First-principles data

| Compound | Symmetry | System | Theory | Remark | γ_surf [J/m^2] | experiment |
|---|---|---|---|---|---|---|
| Al2CuNi3(1 0 0) surface | Cmmm | 6.9 Å film | r2SCAN | - | 2.28 | - |
| AgPdSn2(11-20) surface | P-3m1 | 10.4 Å film | HSE03 | doubtful: it includes the strain energy of another functional's geometry | 0.81 | - |
| orthorhombic NiSi(0 0 1) surface | Pnma | 13.8 Å film | PBEsol | - | 2.14 | - |
| ScCu3Ga2 | P63/mmc | (10-10) surface, 3.6 Å film | HISS | doubtful: it includes the strain energy of another functional's geometry | 1.46 | - |
| Ru2W(0 0 1) surface | I41/amd | 11.7 Å film | r2SCAN | - | 3.45 | - |
| α-Fe(1 1 0) surface | - | 7.9 Å film | PBEsol | - | 2.91 | Fe (δ, Im-3m): mean surface energy = 1.91 J/m² (at melting point, in argon, zero creep) |
| Gd2InPd2(1 0 0) surface | P4/mbm | 3.8 Å film | PBEsol | - | 1.33 | - |
| CuNdSi(11-20) surface | P63/mmc | 4.1 Å film | PBEsol | - | 1.42 | - |
| N2WZn(11-20) surface | P63/mmc | 4.3 Å film | LDA | doubtful: it includes the strain energy of another functional's geometry | 3.17 | - |
| AuZn5(1 0 0) surface | P21/m | 7.7 Å film | MACE-MPA-0 (machine-learned potential) | doubtful | 0.84 | - |
| Y3IrPd2Al3 | P-62m | (10-10) surface, 18.1 Å film | PBEsol | - | 1.46 | - |
| Mg8La | I4/mmm | (110) surface, 13.6 Å film | LDA | doubtful: it includes the strain energy of another functional's geometry | 0.81 | - |